- AgAuIn5Pd5 (space group Cm), (100) biaxial strain, ε = -1%: r²SCAN density of states within about 0.4 eV of the Fermi level 0.358 states/eV per atom, energy relative to the unstrained cell 2.335 meV/atom, mean in-plane stress, positive in tension -1.931 GPa
- C2N5Nb6Zr (space group Imm2): LDA density of states within about 0.4 eV of the Fermi level 0.425 states/eV per atom